We ran RPBE//rev-vdW-DF2 on the reaction H2* → 2 H* on Ru(0001) precovered with 1.3 PhEt per nm² (1.59 nm² cell, PhEt: ethylbenzene) (remark: not checked against measurements) and found that its reaction energy (each species adsorbed separately) is -0.63 eV. We ran RPBE//rev-vdW-DF2 on the loss of one H atom from adsorbed CH<sub>3</sub>O to the Co/Si-terminated CoSi<sub>2</sub>(110) surface, leaving HCHO* and H* (remark: not checked against measurements) and found that its reaction energy (each species adsorbed separately) is 0.33 eV.